When aqueous H2O2/HF oxidation of the Si-H bond, with Si(SiH3)(OH)2-H as a cluster model of silicon (3 further explicit waters, etchant at 1 mol/L, its parts already together, multistep oxidation) is calculated with ωB97M-V/SMD//B3LYP-D4 (remark: this method missed its lab check), the E_elec(RC) rel. to isolated reactants is -40.3 kJ mol⁻¹, the electronic energy ΔE of transition state 1 (2 hydrogen transfers and Si–O bond formation) referenced to the free reactants is 12.8 kJ mol⁻¹, the relative electronic energy of the adduct intermediate (separated reactants set to zero) is 4.4 kJ mol⁻¹ and the Eel(product complex) − Eel(separated reactants) is -524.6 kJ mol⁻¹.
When Ta replacing Al in AlN (aluminum nitride) (charge -1, spin 3/2, about Cs symmetry, nucleus: Al with 4 N at 1.85 to 1.91 Å, 5.25 Å from the atom with the most spin) is calculated with HSE06 hybrid DFT (remark: sensitive to the k-mesh; the isotropic part lacks core polarization), the ²⁷Al isotropic hyperfine coupling constant is 15.2 MHz and the ²⁷Al anisotropic hyperfine constant b (A∥ = a + 2b) is 0.70 MHz.
When S replacing Si in zinc-blende SiGe (an ordered alloy, charge +1, spin 1/2, about Td symmetry, nucleus: Si with 4 Ge at 2.40 to 2.41 Å, 5.97 Å from the atom with the most spin, mean of 12 alike) is calculated with r²SCAN on HSE06 geometries (remark: the isotropic part lacks core polarization), the isotropic ²⁹Si hyperfine parameter A_iso is -13.6 MHz and the anisotropic ²⁹Si hyperfine constant b (A∥ = a + 2b) is -0.70 MHz.
We ran GGA-PBEsol on a single Hf adatom at a triangular-microfacet step edge (B step) on the (111) face of Ir (remark: the same calculation in r2SCAN+rVV10 missed its lab check on metal adatoms) and found that its adatom adsorption energy at the lower step edge, referenced to the isolated atom (negative if bound) is -9.429 eV.
We ran PBEsol ΔSCF on r²SCAN+rVV10 geometries on a Cl atom (bonded to Si; accepting an H bond from O) of intact adsorbed Si2Cl6 on hydroxylated (-111) face of monoclinic-phase ZrO2 bearing 4.5 bridging OH groups per square nanometer (coverage 0.75 per nm²) (remark: not checked against measurements; partly dissociated, with a bond stretched by over 18%; a bond of the surface opens) and found that its EB(Cl 2p3/2) − EB(Cl 2p3/2, Cl bonded to Si in Si2Cl6 gas) is -3.38 eV.
When an extra Rh atom in amorphous Zr2Al2O7 (Fermi level at mid-gap) is calculated with DD-PBE0 on r²SCAN geometries (remark: not checked against measurements; a learned potential made the glass), the charge state with the lowest formation energy is 1 e.
We ran r²SCAN molecular dynamics on a PKA on the Ga sublattice of InGaAs2 (CuAu-ordered zinc blende structure, bonded to 4 As, 144-atom cell at 0 K, kicked along [-0.61 -1 0.69], 12° from pointing at a bonded neighbour, on a line that passes 0.5 Å from the As atom 2.4 Å ahead) and found that its maximum excursion d_max of the primary knock-on atom (PKA) following a recoil of 6.91 eV is 0.89 Å, its maximum excursion d_max of the primary knock-on atom (PKA) following a recoil of 8.29 eV is 0.95 Å, its maximum excursion d_max of the primary knock-on atom (PKA) following a recoil of 9.95 eV is 1.02 Å, its maximum excursion d_max of the primary knock-on atom (PKA) following a recoil of 11.9 eV is 1.20 Å, its maximum excursion d_max of the primary knock-on atom (PKA) following a recoil of 14.3 eV is 1.50 Å and its maximum excursion d_max of the primary knock-on atom (PKA) following a recoil of 15.7 eV is 1.66 Å.
When O bound to the C vacancy in V2AlC (vanadium aluminum carbide) in #194 is calculated with r²SCAN+rVV10 on rescaled r²SCAN geometries (remark: not checked against measurements), the log₁₀ cv for 50% O trapping at 100 °C (cv in vacancies per host atom) is -18.8, the log₁₀ cv for 50% O trapping at 400 °C (cv in vacancies per host atom) is -10.7 and the log₁₀ cv for 50% O trapping at 800 °C (cv in vacancies per host atom) is -7.0.
We ran B3LYP-D4/C-PCM on the first intermediate for Ge-O bond breaking with aqueous HF2⁻ as the etching species (GeO2 represented by the Ge(OH)3-OGe(OH)3 cluster) (6 further explicit waters, etchant at 1 mol/L, associative path; at this point: adduct) and found that its interatomic distance r(Ge-O) for the bond to the departing group is 1.886 Å, its internuclear separation R(Ge–F) of the new bond is 1.878 Å and its angle θ between the newly formed bond and the bond to the leaving group (LG) is 175 °.
We ran harmonic transition-state theory on RPBE//rev-vdW-DF2 on the reaction NH3* + F* → NH2* + HF* on Al/Cu-terminated θ-CuAl2(101) and found that its log10 of the reverse rate constant in s⁻¹ at 300 °C, per site at unit coverages is 10.9.
We ran transition-state theory with Eckart tunneling on ωB97M-V//ωB97X-D3(BJ) on the gas-phase oxidative addition Rh(C2H4)2(acac) + CH3CH2I → Rh(C2H4)2(C2H5)(acac)I (acac: acetylacetonate) (remark: this method missed its lab check on rates; may be far slower at low pressure; backside and radical paths weren't searched) and found that its log10 k_HPL at 100 °C (k in cm³/molecule/s) is -35.9, its log10 k_HPL at 200 °C (k in cm³/molecule/s) is -31.5, its log10 k_HPL at 300 °C (k in cm³/molecule/s) is -28.6 and its log10 k_HPL at 400 °C (k in cm³/molecule/s) is -26.6.
When an N vacancy with added H near the interface of h-BN on monolayer MoS2 (1.8 Å into the h-BN from interface 1) is calculated with HSE06+D3(BJ) (remark: one site in one model; its depth differs with its charge), the total spin magnetisation in charge state 0 is 0.00 μ_B, the nearest-neighbor distance of the H atom, to B, charge state 0 is 1.191 Å and the atomic charge of H in the intrinsic atomic orbital basis, charge state 0 is -0.01 e.